DFT results

HSE06 gives rhombohedral Cs4AsI (R-3m, No. 166) a calculated widest gap near the Fermi level of 0.351 eV and a calculated gap between filled and empty levels of 0.351 eV. AM05 gives a monoclinic Mg2Au2Ag3(001) slab (C2/m, No. 12) (t_film = 12.9 Å) (remark: doubtful: it includes the strain energy of another functional's geometry) a surface energy of 1.4 J/m². HSE06 predicts that tetragonal KVH2Cl2 (P4/mmm, No. 123) has a largest spin moment on one atom of 1.888 μB. r2SCAN gives a tetragonal AuCu2(001) slab (I41/amd, No. 141) (t_film = 11.5 Å) a mean distance to the nearest neighbour of 2.590 Å, a distance between the film's outermost nuclei of 9.465 Å and a shortest distance between two atoms of 2.544 Å. r²SCAN+D3(BJ) predicts that Cl at the S position (Cl_S) (2-fold site) in a sheet of Sn2S3 (substitution level 1/18) has a substitution energy of -0.5 eV. vdW-DF-cx predicts that Se at the S position (Se_S) in tetragonal AuAg2S2 (I4/mmm, No. 139) (substitution level 1/10) has a density of states within about 0.4 eV of the Fermi level of 0.221 states/eV per atom. HSE06 gives a (100) film of HfPd2Au6 (about 12 Å thick, orientation given in the ordered crystal's axes, with copper in place of the outermost gold) a calculated band gap of 0.0 eV. rev-vdW-DF2 gives Cl at the Se position (Cl_Se) in hexagonal Sc2SeS (P63/mmc, No. 194) (substitution level 1/8) (remark: doubtful: it includes the strain energy of another functional's geometry) a substitution energy of 0.6 eV.